DFT results

Within r²SCAN, the (110) surface of Ca3Ga2Si3O12 [Ia-3d] (remark: may be polar) is found to have a surface energy γ of 1.98 J m⁻².
Ti3BeB5 [Amm2] was studied in r²SCAN, where its volume per atom equals 8.9 Å³ per atom.
Lu2Sc2C3 [I213] (temperature: 300) was studied in r²SCAN, where its c-axis lattice thermal conductivity at 300 K from the Boltzmann transport equation with r2SCAN equals 5.30 W/(m K).
spinel LiTi2O4 [Fd-3m] was studied in r2SCAN, for the best-conducting or the mean polarisation, where its ħω_p of the lowest plasmon (most conductive polarisation or polarisation average) equals 1.57 eV.